BeZn₃Se₄ (#121) by r²SCAN+rVV10 -> bulk modulus K 71 GPa
samarium disulfide (SmS₂) (#12) by DFT (r2SCAN) -> rigidity modulus 29 GPa, E 77 GPa
BeZn₃S₄ (#115), temperature: 300 by Boltzmann equation in PET-MAD, on a structure that the potential relaxed and DFT didn't -> directionally averaged lattice contribution to the thermal conductivity at 300 K (MLFF + BTE) 18.37 W/(m·K), average lattice thermal conductivity without isotope scattering at 300 K from the Boltzmann transport equation with a machine-learned interatomic potential 20.00 W/(m·K), average fractional linewidth Γ/ω at T = 300 K from the phonon BTE with an ML potential 1.14 %, MLIP-BTE fraction of phonon thermal conductivity arising from intermode tunneling at 300 K 1.22 %, four-phonon scattering fraction for heat-carrying phonons at 300 K (BTE, MLIP) 14.4 %, mean free path above which phonons carry half of the heat at 300 K (Boltzmann transport, machine-learned potential) 179.4 nm
Fe₂Be₂GeSiO₈ (#146) by r²SCAN+U -> calculated lowest direct bandgap 2.73 eV
iron gallium telluride (Fe₃GaTe₂) (#194), double counting: fixed, bands: r2scan, kelvin: 600 by r²SCAN+DMFT at 600 K with a fixed double counting -> sensitivity of the electrical resistivity to a factor-of-ten decrease in the assumed scattering rate 2 %, paramagnetic-state power factor at 600 K from dynamical mean-field theory 0.6 μW/(cm K²), electronic thermal conductivity κ_e in the paramagnetic state at 600 K from DMFT 4.9 W/(m·K)
Bi₃Al₂NaRbSb₅ (#31), temperature: 300 by Boltzmann equation in PET-MAD, on a structure that the potential relaxed and DFT didn't -> directionally averaged lattice contribution to the thermal conductivity at 300 K (MLFF + BTE) 0.61 W/(m·K), lattice thermal conductivity along the most conductive direction at 300 K from the Boltzmann transport equation with a machine-learned potential 1.17 W/(m·K), phonon thermal conductivity κ_ph in the direction where it is lowest, from the Boltzmann equation with an ML potential at 300 K 0.32 W/(m·K), κ_ph anisotropy ratio (max/min, 300 K, MLFF + BTE) 3.60, average lattice thermal conductivity without isotope scattering at 300 K from the Boltzmann transport equation with a machine-learned interatomic potential 0.61 W/(m·K), average fractional linewidth Γ/ω at T = 300 K from the phonon BTE with an ML potential 3.93 %
CuNb₃Sc₂ (#123) by DFT (r2SCAN) -> calculated band gap 0.0 eV
ordered Ga₀.₅Al₀.₅Te (#186) by DD-r²SCANH with spin-orbit coupling -> excess of the smallest direct bandgap over the fundamental bandgap at the DD-r2SCANH level 0.68 eV
beta-indium(II) selenide (0001) by r²SCAN+rVV10 -> IP 5.9 eV
Sc2SeS (R3m) by DFT (r2SCAN) -> density 4.38 g/cc, energy above the lowest-energy combination of other phases 39 meV per atom, electronic DOS g(E_F) 0.14 per eV per atom
TiNbRu2 (P4/mmm) by DFT (r2SCAN) -> mean atomic volume 15 Å³ per atom
CuLuO₂ (#194) by r²SCAN+U -> ΔH_f -2.7 eV atom⁻¹
YThB5 (P21/c) by DFT (r2SCAN) -> orientationally averaged coefficient of linear thermal expansion α_L at 300 K from fully quasiharmonic r²SCAN calculations 5.4 ×10⁻⁶ K⁻¹, fraction of the positive contribution to thermal expansion canceled by modes with negative Grüneisen parameters at 300 K (r2SCAN) 0.00 %, r2SCAN thermal pressure coefficient between 300 and 1000 K 2.91 MPa/K
AuCuAs₂Te₂ (#9) by r²SCAN+rVV10 -> ΔH_f 0.0 eV atom⁻¹
Mo₂Sc₂C₃ (#12) by DFT (r2SCAN) -> net magnetization 0.0 μ_B/atom
β-brass (CuZn) (Pm-3m) by DFT (PBEsol) -> phonon contribution to the resistivity at T = 300 K along the best-conducting axis 4.30 micro-ohm cm, ρ_max/ρ_min over crystal directions 1.00, electron-phonon resistivity at 77 K in the Ziman approximation 0.83 micro-ohm cm, phonon-limited temperature coefficient of resistivity α (300 K) 0.350 % per K, Drude scattering time τ at 300 K 12.0 fs, PBEsol plasma energy 9.73 eV
TiAgS₂ (101̄1) (#194) by DFT (r2SCAN) -> surface formation energy 0.5 J/m2
IrSr₂K (#166) by r²SCAN+rVV10, from the Fermi surface -> average plasma frequency ω_p 2.98 eV
KFePtO4 (P2/m) by r²SCAN+U -> mean atomic volume 14 Å³ per atom
AlLu₃SrSiO₉ (#14) by DFT (r2SCAN) -> density 6.71 g/cc, energy above the lowest-energy combination of other phases 36 meV per atom, E_coh per atom 6.79 eV atom⁻¹
InSbSeS2 (R3m) by HSE06+D3 (remark: with a line 68% as strong at 112 cm⁻¹) -> dominant Raman peak frequency from the HSE06 hybrid functional 297 cm⁻¹
MgRb₂I₄ (#11) by DFT (r2SCAN) -> net magnetization 0.0 μ_B/atom
Au₃Ge₂Si₃P₆ (#217) by DFT (r2SCAN) -> bulk modulus K 93 GPa
Ba₃Ti₃O₁₂B₂ (#189) by G0W0@r²SCAN (with r²SCAN's spin-orbit coupling added) -> minimum vertical band gap from one-shot GW with spin-orbit coupling 4.72 eV, calculated E_g,dir − E_g (G0W0+SOC) 0.55 eV